cubic BN, (Hᵢ–Mg_{B}) defect complex, defect charge of -2 | r2SCAN meta-GGA (remark: such values missed their lab check) | initial-state N 1s binding-energy shift from the perfect crystal (one atom 1.8 Å from the defect's centre, the lower in value of 2 sorts there): -3.28 eV | initial-state N 1s binding-energy shift from the perfect crystal (mean over 2 atoms 1.8 Å from the defect's centre, the higher in value of 2 sorts there): -2.92 eV | initial-state N 1s binding-energy shift from the perfect crystal (mean over 2 atoms 2.4 Å from the defect's centre, the lower in value of 2 sorts there): -1.53 eV | initial-state N 1s binding-energy shift from the perfect crystal (one atom 2.4 Å from the defect's centre, the higher in value of 2 sorts there): -1.23 eV | initial-state N 1s binding-energy shift from the perfect crystal (one atom 2.6 Å from the defect's centre): -2.72 eV | initial-state N 1s binding-energy shift from the perfect crystal (one atom 3.6 Å from the defect's centre): -2.82 eV
reaction SiH₂Cl₂* → SiH₂Cl* + Cl* on Co/Si-terminated CoSi(100) precovered with 1.9 (EtCp) per nm², cell cross-section 1.56 nm^2 | RPBE//rev-vdW-DF2 (remark: the barrier may be too high, as the path starts above the reactants' lowest state) | reverse activation barrier from the separately adsorbed products: 0.71 eV | energy of the transition state relative to the gas-phase reactant: -0.03 eV
bare TiN(100) surface, etch step *NH2 + *NH → *N + NH3(g) (NH3 forming from NH2 and a neighbouring NH; once the site has reacted with 3 HF), 1.16 nm^2 surface supercell | RPBE//r²SCAN+rVV10 (remark: not checked against measurements; a higher saddle may lie on the way; its electronic state is in doubt; the initial surface may have a lower form; the reference surface relaxed to a lower form; the saddle covers only a later part of the step) | activation barrier: 0.68 eV
transition state of the gas-phase ligand exchange Co(acac)2 + SiH2Cl2 → Co(acac)Cl + SiH2ClOC(CH3)(CHC(CH3)(O)), quartet path; acac: acetylacetonate | ωB97X-D3(BJ) | Si-O distance (forming bond): 1.80 Å | Si-O Mayer bond order (forming bond): 0.68
dried amorphous SiO2, with strained, exposed Si and 1.4 free OH per nm², reaction O-H* + SiH3(NiPr2) → O-SiH3* + HNiPr2 (first ligand exchange), slab area 1.45 nm² per cell | r²SCAN+rVV10 (remark: this method missed its lab check on barriers; a more strongly bound state lies off this path; may bind too strongly, as part of the slab is held; one patch of a glass that a learned potential made; the gas binds more strongly elsewhere, from where a barrier would be higher) | activation barrier (from the adsorbed state): 0.28 eV
bare (110) surface of GaSb, etch step Cl2(g) → Cl (on 1 Ga) + Cl (on 1 Sb) (Cl2 breaking its Cl-Cl bond), supercell cross-section 1.58 nm² | r²SCAN+rVV10 (remark: not checked against measurements; no saddle was found) | activation barrier (from the start of the path): 0.00 eV
hexagonal La2O3 (P-3m1), N on O's site next to Sr on La's site, charge +3, at a 4-fold site of O, C1 but nearly Cs symmetry | r2SCAN meta-GGA | mean distance from N to 2 O neighbours (for the defect's N): 1.365 Å | net spin moment: 1 μB
biaxially strained (−3.0%) GaN(0001) with H termination outside the reaction site, reaction NH3(g) + CH3* → NH2* + CH4(g) (exchange with a surface group; the molecule's H atom bonds to the surface group's C atom, and the rest of the molecule stays on the surface) at a surface Ga atom, fractional H surface coverage 0.75, Ga-H at a neighbouring site, slab supercell with 0.99 nm² surface area per side | transition-state theory on RPBE//r²SCAN+rVV10 (remark: not checked against measurements) | log10 of the rate of crossing the barrier in s⁻¹ (from the gas at 1 Torr, per free site, 700 °C): -0.1 | log10 of the rate of crossing the barrier in s⁻¹ (from the gas at 1 Torr, per free site, 900 °C): 0.3 | log10 of the rate of crossing the barrier in s⁻¹ (from the gas at 1 Torr, per free site, 1100 °C): 0.6 | log10 of the rate constant of crossing the barrier in s⁻¹ (from the adsorbed state, 700 °C): 6.0 | log10 of the rate constant of crossing the barrier in s⁻¹ (from the adsorbed state, 900 °C): 7.3 | log10 of the rate constant of crossing the barrier in s⁻¹ (from the adsorbed state, 1100 °C): 8.1
one Cu adatom at the A step of Pd(111), the step with a square microfacet | transition-state theory on RPBE with PBEsol's prefactor (remark: the same calculation in r2SCAN+rVV10 missed its lab check on barriers; the slab's magnetism may be an artefact; the prefactor is assumed, and may be tenfold off) | rate per path of descending the step by exchange (25 °C): 190000 s⁻¹ | rate per path of descending the step by exchange (100 °C): 4.9e+06 s⁻¹ | rate per path of descending the step by exchange (250 °C): 2.1e+08 s⁻¹ | rate per path of descending the step by exchange (400 °C): 1.6e+09 s⁻¹
HI adsorbed on I-precovered (6.7 nm⁻²) Si-terminated Mo₃Si(110), cell cross-section 1.35 nm^2 | optB88-vdW//rev-vdW-DF2 (remark: the same calculation in rev-vdW-DF2 missed its lab check on clean surfaces; an adsorbed state may be short-lived; it binds differently on the clean surface) | change in adsorption energy from the clean surface (positive if weaker): 0.21 eV
cubic Y₂O₃ (Ia3̄), Al_{Y} defect, Y sublattice position coordinated by 6 O atoms, mean separation 2.28 Å, total spin magnetization 0 μB (charge state 0), 1 μB (charge state -1) | HISS (remark: such barriers missed their lab check, and real ones can be far lower) | classical capture barrier from the configuration-coordinate curves (electron capture at charge 0): 0.15 eV
NbAl₃ (I4/mmm), D022, uniaxial [001] tension under a fixed hydrostatic pressure of 8 GPa, all other stress components relaxed, stress and strain taken as increments from the hydrostatic state | r2SCAN meta-GGA (remark: past the first instability in r2SCAN) | distance between the Nb-Al neighbours that the load stretches most (at 20% tensile strain): 3.129 Å | distance between the Nb-Al neighbours that the load stretches most (at 22.5% tensile strain): 3.170 Å | distance between the Nb-Al neighbours that the load stretches most (at 25% tensile strain): 3.211 Å | distance between the Nb-Al neighbours that the load stretches most (at 27.5% tensile strain): 3.253 Å | distance between the Nb-Al neighbours that the load stretches most (at 30% tensile strain): 3.295 Å | distance between the Nb-Al neighbours that the load stretches most (at 32.5% tensile strain): 3.337 Å